DFT results

[PBE+D3] hexagonal CdSe: ε(0) = 10.8; vs experiment: static permittivity = 10.6 (wurtzite, 300 K)
[r2SCAN, with HSE06's ε∞] siderite (CFeO3): ε(0) = 7.9; vs experiment: static permittivity = 7 (siderite, mineral, radio to microwave frequency)